Computed values

the Σ3 (441)/(225)[1-10] asymmetric tilt grain boundary in bcc W | PBEsol (remark: the same calculation in r2SCAN missed its lab check) | grain boundary energy 2.247 J m⁻²
asymmetric 35.4° grain boundary (1 -4 1)/(-11 -4 5) (Σ27) in fcc Al | PBEsol (remark: not checked against measurements) | grain boundary energy 0.6 J m⁻²
the Σ9 (111)/(-1-15)[1-10] asymmetric tilt grain boundary in CsCl-type IrAl | RPBE (remark: not checked against measurements) | grain boundary energy 1.330 J m⁻²
asymmetric Σ9 (11 11 -1)/(-1-11) grain boundary with tilt axis [1-10] in face-centered cubic copper | PBEsol (remark: the same calculation in r2SCAN missed its lab check) | grain boundary energy 0.921 J m⁻²
(120) twin boundary in monoclinic HfO2 | PBEsol (remark: not checked against measurements; a lower structure may exist) | grain boundary energy 1.441 J m⁻²
the Σ3 (110)/(114)[1-10] asymmetric tilt grain boundary in rock-salt TaC | RPBE (remark: not checked against measurements) | grain boundary energy 1.414 J m⁻²
the (33-61)[1-100] symmetric tilt grain boundary in hcp Ru | PBEsol (remark: the same calculation in r2SCAN missed its lab check; may depend on the cell's size) | grain boundary energy 1.784 J m⁻²
asymmetric 54.0° grain boundary (-2 -11 8)/(-4 -1 2) (Σ63) in fluorite CoSi2 | r2SCAN (remark: not checked against measurements; may depend on the cell's size) | grain boundary energy 1.37 J m⁻²
Σ5 (110)/(7-10) asymmetric tilt grain boundary with a [001] tilt axis in FCC Ir | RPBE (remark: the same calculation in r2SCAN missed its lab check) | grain boundary energy 1.673 J m⁻²
Σ77 (645)[11-2] symmetric tilt grain boundary in fcc Rh | RPBE (remark: the same calculation in r2SCAN missed its lab check) | grain boundary energy 1.142 J m⁻²
(20-21)[1-210] symmetric tilt grain boundary in hcp Hf | RPBE (remark: the same calculation in r2SCAN missed its lab check) | grain boundary energy 0.563 J m⁻²
Σ31 (7-32)[11-2] symmetric tilt grain boundary in CsCl-type RhAl | PBEsol (remark: not checked against measurements) | grain boundary energy 1.596 J m⁻²
(20-21) twin in TaN (WC prototype) | PBEsol (remark: not checked against measurements; a lower structure may exist) | grain boundary energy 2.621 J m⁻²
asymmetric 73° grain boundary (-1 0 4)/(2 0 1) in D022 Al3Ti | r2SCAN (remark: not checked against measurements) | grain boundary energy 1.15 J m⁻²
Σ21 (111) twist grain boundary in fcc Ag | RPBE (remark: the same calculation in r2SCAN missed its lab check; sensitive to the k-points) | grain boundary energy 0.168 J m⁻²
the (012) twin boundary in C54 TiSi2, with a the shortest axis and c the longest | PBEsol (remark: not checked against measurements) | grain boundary energy 1.509 J m⁻²
Ge (diamond cubic) Σ17[1-10](223) STGB | PBEsol (remark: not checked against measurements; a lower structure may exist; may depend on the cell's size) | grain boundary energy 0.363 J m⁻²
(11-20) twin boundary in WC-type WC | r2SCAN (remark: not checked against measurements) | grain boundary energy 2.794 J m⁻² | excess volume divided by interface area, δV 0.08 angstrom
Σ27 (115)[1-10] symmetric tilt grain boundary in fluorite NiSi2 | PBEsol (remark: not checked against measurements) | grain boundary energy 0.686 J m⁻²
asymmetric 61.9° grain boundary (1 -5 5)/(-7 -1 1) (Σ17) in bcc Mo | RPBE (remark: not checked against measurements) | grain boundary energy 1.77 J m⁻²
Σ73 (11 -3 4)[11-2] symmetric tilt grain boundary in bcc Ta | r2SCAN (remark: this method missed its lab check; a lower structure may exist; may depend on the cell's size) | grain boundary energy 1.358 J m⁻² | V_exc/A 0.18 angstrom
asymmetric 28° (-5 5 -6)/(-1 1 -4) GB in θ-phase CuAl2 | RPBE (remark: not checked against measurements; sensitive to the k-points) | grain boundary energy 0.3 J m⁻²
Σ41 (540)[001] symmetric tilt grain boundary in CsCl-type RuAl | PBEsol (remark: not checked against measurements; a lower structure may exist; may depend on the cell's size) | grain boundary energy 1.401 J m⁻²
Σ = 3 (11-1)_1/(-1-15)_2 asymmetrical [1-10] tilt boundary in b.c.c. niobium | r2SCAN (remark: this method missed its lab check) | grain boundary energy 0.498 J m⁻² | excess volume divided by interface area, δV 0.06 angstrom